Calculations on Ba3Bi4O12 in Im-3m with DFT (r2SCAN) yield a shear modulus of 74 GPa and a modulus of elasticity of 185 GPa.
Calculations on ordered Bi2Se2.5S0.5 in C2/m with r²SCAN+rVV10 yield a shear modulus of 20 GPa and a modulus of elasticity of 51 GPa.
Calculations on MgHf(BO3)2 in R-3 with r²SCANh yield a V/N of 9.7 A^3/atom.
Calculations on Pd5Ag6Sb in P4/mmm with DFT (r2SCAN) yield a shear modulus of 41 GPa and a modulus of elasticity of 111 GPa.